Calculated properties

crystal & case & method & remark & result \\
\hline
Cu(111) (clean surface) & reaction Hf(NO3)4 → HfN4O12* (with its ring open) at a full inhibitor layer of aniline (bound by aniline → C6H6N* + ½ H2; 5.4 per nm²), surface cell area 1.48 nm², p = 10 Pa & transition-state theory on r²SCAN+rVV10 & not checked against measurements; a surface atom is drawn up, over an unknown barrier; an unconfirmed saddle; its electronic state is in doubt; with estimated vibrations & activation energy for reaction out of the adsorbed state from the Arrhenius equation at 250 °C 1.42 eV; log₁₀ of the Arrhenius prefactor for the surface reaction starting from the adsorbed state, in s⁻¹, at 250 °C 13.0; log10 of the rate constant from the adsorbed state in s⁻¹ at 250 °C -0.7; log10 of the back-reaction rate constant in s⁻¹ at 250 °C 3.9; log10 of the forward turnover frequency in s⁻¹ at 250 °C, neglecting the reverse reaction -10.7 \\
Ru(0001) (clean surface) & reaction Ru(EtCp)2 → C14H17Ru* + H* (by C-H scission; Ru(EtCp)2 = bis(ethylcyclopentadienyl)ruthenium) at a full inhibitor layer of butylphosphonic acid (bound by BuPO3H2 → PC4H10O3* + ½ H2; 5.7 per nm²), less one molecule per cell,, surface cell area 1.57 nm², p = 10 Pa & transition-state theory on rev-vdW-DF2//r²SCAN+rVV10 & not checked against measurements; the reference layer relaxed to a lower form; with estimated vibrations & activation energy for reaction out of the adsorbed state from the Arrhenius equation at 250 °C 1.98 eV; log10 of the rate constant from the adsorbed state in s⁻¹ at 250 °C -6.2; log10 of the reaction probability at 250 °C -19.1 \\
amorphous Si3N4 with 4.3 NH2 and 4.3 NH per nm² & reaction [C2H2O2]H* + RuO4 → [C2H2O2]ORuO2(OH)* at a full inhibitor layer of acetic acid (bound by AcOH + NH2* → C2H3O2* + NH3; 4.3 per nm²), 1.16 nm² cell, gas at 10 Pa & transition-state theory on rev-vdW-DF2//r²SCAN+rVV10 & not checked against measurements; from a constrained structure, not a true saddle; its edge-sharing tetrahedra may be unusually reactive; one patch of a glass that a learned potential made; the slab has a lower form; with estimated vibrations & activation energy for reaction out of the adsorbed state from the Arrhenius equation at 250 °C 1.04 eV; log10 of the rate constant from the adsorbed state in s⁻¹ at 250 °C 1.3; log10 of the back-reaction rate constant in s⁻¹ at 250 °C 0.1; log10 of the reaction probability at 250 °C -10.3 \\
amorphous Al$_{2}$O$_{3}$ surface with an OH density of 7.2 nm⁻² & reaction MoCl5 → MoCl4* + Cl* at a full inhibitor layer of pivalic acid (bound by tBuCOOH + OH* → C5H9O2* + H2O; 3.6 per nm²), less one molecule per cell,, surface cell area 1.11 nm², p = 10 Pa & transition-state theory on optB88-vdW//r²SCAN+rVV10 & not checked against measurements; from a constrained structure, not a true saddle; one patch of a glass that a learned potential made; the constraint may raise the top; the slab has a lower form; with estimated vibrations & activation energy for reaction out of the adsorbed state from the Arrhenius equation at 400 °C 0.80 eV; log10 of the rate constant from the adsorbed state in s⁻¹ at 400 °C 4.4; log10 of the reaction probability at 400 °C -5.6 \\